First-principles data

crystal & space group & system & functional & remark & theoretical strength σ_th without Poisson contraction (uniaxial strain, first Cauchy stress peak) [GPa] & nominal tensile strain at the stress maximum [%] & ratio of theoretical strength to longitudinal modulus \\
\hline
Al3Sc & Pm-3m, cubic & L12 structure, in uniaxial strain normal to (110), lateral lattice held & DFT (r2SCAN) & not checked against measurements; in r2SCAN an instability sets in before the peak & 16.0 & 36 & 0.076 \\
NbN & Fm-3m & in uniaxial strain normal to (100), lateral lattice held & DFT (r2SCAN) & not checked against measurements; in r2SCAN the structure is unstable, or nearly so, even before it's strained; earlier instabilities weren't tested & 35.2 & 15 & 0.051 \\